Computed values

With r2SCAN+rVV10, we obtain for ordered CdTe0.8Se0.2 (P3m1) a V/N of 33 Å³ per atom.
Calculations on CaCoCrVSe6 (C2/m) with r2SCAN meta-GGA yield a V/N of 23 Å³ per atom.